Simulation summary

RPBE ΔSCF on r²SCAN+rVV10 geometries gives an O atom (bonded to 3 Ta of the surface; one of 2 alike) of reacted MoO2Cl2 (split into ClMo (on Ta), 2 × O (on Ta) and Cl (on Ta)) on bare θ-TaN(0001), ending in Ta (coverage 1.12 per nm²) (remark: its lab check passed, but had no case like this; the surface is metastable, as it has a lower form; other products may be lower) a core-level O 1s binding energy (from the Fermi level, calibrated to one measured line) of 530.47 eV.